First-principles data

With HSE06-D3(BJ)//r2SCAN+rVV10 with a CCSD(T) cluster correction, we obtain for the etch step (*O)2SiF2 + HF(g) + NH3(g) → (*O)SiF3 + *OH + NH3(g) (HF breaking the Si-O back bond, with NH3 as the proton's relay) on a-SiO2 surface at a coverage of 4.1 F nm⁻² (fourfold-coordinated Si, initially 1.56/1.58 Å from its F neighbors and 1.60/1.61 Å from its O neighbors, 1.61 Å bond dissociates, 1.45 nm² simulation cell) (remark: not checked against measurements; one patch of a glass that a learned potential made; one site of one small amorphous model; the surface is metastable, as it has a lower form) an energy of the separated products relative to the separated reactants of -0.30 eV, an E(adsorbed products) − E(separated reactants) of -0.98 eV and a desorption energy of the gas-phase product of 0.67 eV.